First-principles data

marcasite-type nickel diarsenide, +2.25% biaxial strain in the (001) plane by WC+SOC → electronic DOS in a window of about ±0.2 eV centered on the Fermi energy 0.426 states/eV per atom